DFT results

Pd4CuIn in P3m1 by SevenNet-0 (machine-learned potential) -> compression modulus 131 GPa
InPSSe3 in #1 by r²SCAN -> compression modulus 20 GPa